First-principles data

- elementary step Al(CH₂CHCH₂)(C₂H₅)* → Al(C₂H₅)* + CH₂CHCH₂* on RhAl(110) with mixed Al/Rh termination: harmonic transition-state theory on rev-vdW-DF2 (remark: this method missed its lab check on barriers) log10 of the site-normalized backward rate constant in s⁻¹ at unit coverages, 300 °C 7.3
- reaction H₂* + Cl* → HCl* + H* on Mo(110) precovered with 8.9 Cl per nm², surface cell area 1.12 nm²: harmonic transition-state theory on r²SCAN+rVV10//rev-vdW-DF2 (remark: the same calculation in rev-vdW-DF2 missed its lab check on clean surfaces' barriers; the layer rearranges into a higher form than its reference, and a lower one may exist; the barrier may be too high, as the path starts above the reactants' lowest state) log10 of the site-normalized backward rate constant in s⁻¹ at unit coverages, 300 °C 4.3
- SiHI₂* → SiI₂* + H* on Ni/Si-terminated NiSi(111): harmonic transition-state theory on RPBE//rev-vdW-DF2 (remark: the surface itself rearranges; a bond is so stretched that an adsorbate may be little more than its pieces; no saddle, as the path falls straight to the products) log10 of the site-normalized backward rate constant in s⁻¹ at unit coverages, 300 °C 5.0
- the reaction AlCl2* + CuCl* → AlCl3* + Cu* on Al-terminated θ-CuAl2(001): harmonic transition-state theory on optB88-vdW//rev-vdW-DF2 (remark: the same calculation in rev-vdW-DF2 missed its lab check on barriers; the surface itself rearranges; a lower minimum than the products' lies just after the saddle) log10 of the site-normalized backward rate constant in s⁻¹ at unit coverages, 300 °C 8.5
- reaction AlH2(Cp)* → AlH(Cp)* + H* on Al/Ir-terminated IrAl(110): harmonic transition-state theory on rev-vdW-DF2 (remark: this method missed its lab check on barriers; the saddle has no imaginary mode on a rigid slab) log10 of the site-normalized backward rate constant in s⁻¹ at unit coverages, 300 °C 10.7, log10 of the reaction probability per incident gas molecule at 300 °C 0.0
- CH₃C* → CH₂C* + H* on the Si-terminated tetragonal MoSi₂(112) surface: harmonic transition-state theory on r²SCAN+rVV10//rev-vdW-DF2 (remark: the same calculation in rev-vdW-DF2 missed its lab check on barriers; the surface itself rearranges) log10 of the site-normalized backward rate constant in s⁻¹ at unit coverages, 300 °C 2.4
- fragmentation of surface-bound Al(CH₃CH(CH₂)CH₃)3Cl into Al(CH₃CH(CH₂)CH₃)2Cl and CH₃CH(CH₂)CH₃ adsorbates on the aluminum-terminated (110) face of Al₃Ta: harmonic transition-state theory on RPBE//rev-vdW-DF2 (remark: a pose with a barely broken bond is lower; an earlier saddle may be higher; only an estimate, as no saddle converged; further bonds break past the saddle) log10 of the site-normalized backward rate constant in s⁻¹ at unit coverages, 300 °C 4.8
- step NH₃* + I* → NH₂* + HI* on Al₃Ti(110) with Al termination: harmonic transition-state theory on RPBE//rev-vdW-DF2 log10 of the site-normalized backward rate constant in s⁻¹ at unit coverages, 300 °C 8.9
- reaction Ru(acac)(CO)* → Ru(acac)* + CO* on Ru(10-11), acac: acetylacetonate: harmonic transition-state theory on r²SCAN+rVV10//rev-vdW-DF2 (remark: the same calculation in rev-vdW-DF2 missed its lab check on barriers; close to its periodic image, so may depend on the cell's size) log10 of the site-normalized backward rate constant in s⁻¹ at unit coverages, 300 °C 9.0
- WCl₅* dissociation to WCl₄* + Cl* over Si-precovered, Si-terminated tetragonal WSi₂(112) (14.5 adatoms/nm²), surface cell area 1.24 nm²: harmonic transition-state theory on r²SCAN+rVV10//rev-vdW-DF2 (remark: the same calculation in rev-vdW-DF2 missed its lab check on clean surfaces' barriers; the surface itself rearranges; an adsorbed state may be short-lived; the search may have missed a lower arrangement of the layer) log10 of the site-normalized backward rate constant in s⁻¹ at unit coverages, 300 °C 4.0
- the reaction Mo((CH3)3CN)2(HN(CH3)2)(N(CH3)2)(NH)* → Mo((CH3)3CN)2(N(CH3)2)(NH)* + HN(CH3)2* on Mo/N-terminated β-Mo2N(001): harmonic transition-state theory on r²SCAN+rVV10//rev-vdW-DF2 (remark: the same calculation in rev-vdW-DF2 missed its lab check on barriers; the program warned about an electronic state) log10 of the site-normalized backward rate constant in s⁻¹ at unit coverages, 300 °C -3.8
- elementary step Al(C₂H₅)₃Cl* + RuCl₃* → Al(C₂H₅)₂Cl* + Ru(C₂H₅)Cl₃* on Al-terminated RuAl(100): harmonic transition-state theory on rev-vdW-DF2 (remark: this method missed its lab check on barriers; close to its periodic image, so may depend on the cell's size; the barrier may be far too high, as the path may not begin at the reactant's lowest pose; only an estimate, as no saddle converged) log10 of the site-normalized backward rate constant in s⁻¹ at unit coverages, 300 °C -3.9
- decomposition of surface-bound SiH₂OC(CH₃)(CHC(CH₃)(O)) to adsorbed acetylacetonate and adsorbed SiH₂ on rhodium (111), acac: acetylacetonate: harmonic transition-state theory on optB88-vdW//rev-vdW-DF2 (remark: the same calculation in rev-vdW-DF2 missed its lab check on barriers; a bond is so stretched that an adsorbate may be little more than its pieces; only an estimate, as no saddle converged; a reactant or product has no intact minimum) log10 of the site-normalized backward rate constant in s⁻¹ at unit coverages, 300 °C 6.5
- surface reaction SiIOC(CH₃)(CHC(CH₃)(O))(ads) → acac(ads) + SiI(ads) on IrSi(011) with Si termination (lattice parameters b < a < c), acac: acetylacetonate: harmonic transition-state theory on optB88-vdW//rev-vdW-DF2 (remark: the same calculation in rev-vdW-DF2 missed its lab check on barriers; an adsorbate has partly split; a much lower path may exist) log10 of the site-normalized backward rate constant in s⁻¹ at unit coverages, 300 °C 11.5
- surface step CH₃CH₂C(O)CHCHCHCH* + O* → CH₃CHC(O)CHCHCHCH* + OH* on the (111) face of nickel: harmonic transition-state theory on RPBE//rev-vdW-DF2 (remark: close to its periodic image, so may depend on the cell's size; the barrier may be too low, as DFT didn't follow the whole path) log10 of the site-normalized backward rate constant in s⁻¹ at unit coverages, 300 °C 9.0
- AlI₃* + NiCl₂* → AlClI₃* + NiCl* on NiAl(110) (Al/Ni termination): harmonic transition-state theory on r²SCAN+rVV10//rev-vdW-DF2 (remark: the same calculation in rev-vdW-DF2 missed its lab check on barriers; an adsorbate has partly split; close to its periodic image, so may depend on the cell's size; only an estimate, as no saddle converged; further bonds break past the saddle) log10 of the site-normalized backward rate constant in s⁻¹ at unit coverages, 300 °C 5.5
- the reaction NbCp(CO)4* → Nb(CO)4* + (Cp)* on Si-terminated NbSi2(10-12): harmonic transition-state theory on rev-vdW-DF2 (remark: this method missed its lab check on barriers; the surface itself rearranges; the barrier may be far too high, as the path may not begin at the reactant's lowest pose) log10 of the site-normalized backward rate constant in s⁻¹ at unit coverages, 300 °C -2.9
- surface step cyclo[CH(SiCl₃)CHCHCHCH]* → (Cp)* + SiCl₃* on the Si-terminated C54-TiSi₂(111) surface: harmonic transition-state theory on r²SCAN+rVV10//rev-vdW-DF2 (remark: the same calculation in rev-vdW-DF2 missed its lab check on barriers; the surface itself rearranges; a lower path, on which other bonds change too, may exist) log10 of the site-normalized backward rate constant in s⁻¹ at unit coverages, 300 °C -3.1
- bimolecular step Ti(N(CH₃)₂)2Cl₂(ad) + AlH₃(ad) → Ti(N(CH₃)₂)2Cl(ad) + AlH₃Cl(ad) on the Al-terminated γ-TiAl(110) slab: harmonic transition-state theory on RPBE//rev-vdW-DF2 (remark: a bond is so stretched that an adsorbate may be little more than its pieces; further bonds break past the saddle) log10 of the site-normalized backward rate constant in s⁻¹ at unit coverages, 300 °C -3.3
- reaction Ir(MeCp)(chd)* → Ir(cyclo[CH2CHCHCHCHCH])(MeCp)* + H* on Ir(211), chd: 1,3-cyclohexadiene: harmonic transition-state theory on RPBE//rev-vdW-DF2 (remark: a pose with a barely broken bond is lower; DFT didn't follow the whole path) log10 of the site-normalized backward rate constant in s⁻¹ at unit coverages, 300 °C -7.9
- the reaction H2O* + O* → 2 OH* on Si-terminated TaSi2(10-12): harmonic transition-state theory on r²SCAN+rVV10//rev-vdW-DF2 (remark: the same calculation in rev-vdW-DF2 missed its lab check on barriers) log10 of the site-normalized backward rate constant in s⁻¹ at unit coverages, 300 °C 7.7
- the reaction CoH(PF3)3* → CoH(PF3)2* + PF3* on Al/Co-terminated CoAl(110): harmonic transition-state theory on RPBE//rev-vdW-DF2 (remark: may include the slab's own magnetism; a lower path, on which other bonds change too, may exist; a reactant or product has no intact minimum) log10 of the site-normalized backward rate constant in s⁻¹ at unit coverages, 300 °C 2.2
- splitting of molecularly adsorbed B2 into 2 B adatoms on Co/Si-terminated CoSi(100): harmonic transition-state theory on RPBE//rev-vdW-DF2 (remark: the saddle has no imaginary mode on a rigid slab; a lower path, on which other bonds change too, may exist; the barrier may be far too high, as the path may not begin at the reactant's lowest pose) log10 of the site-normalized backward rate constant in s⁻¹ at unit coverages, 300 °C 12.1
- surface reaction cyclo[CH(SiI₃)CHCHCHCH](ads) → Cp(ads) + SiI₃(ads) on Si-terminated PtSi(011) in the b < a < c setting: harmonic transition-state theory on rev-vdW-DF2 (remark: this method missed its lab check on barriers; a pose with a barely broken bond is lower) log10 of the site-normalized backward rate constant in s⁻¹ at unit coverages, 300 °C 1.0
- reaction EtCpH* → (EtCp)* + H* on Co/Si-terminated CoSi2(110), EtCpH: 1-ethylcyclopentadiene: harmonic transition-state theory on RPBE//rev-vdW-DF2 log10 of the site-normalized backward rate constant in s⁻¹ at unit coverages, 300 °C 3.5, log10 of the reaction probability per incident gas molecule at 300 °C -14.6
- reaction Sc(Me-amd)3* → Sc(CH3NC(CH3)NCH2)(Me-amd)2* + H* on Al/Sc-terminated Al3Sc(111), Me-amd: N,N'-dimethylacetamidinate: harmonic transition-state theory on RPBE//rev-vdW-DF2 log10 of the site-normalized backward rate constant in s⁻¹ at unit coverages, 300 °C 3.9, log10 of the reaction probability per incident gas molecule at 300 °C -21.9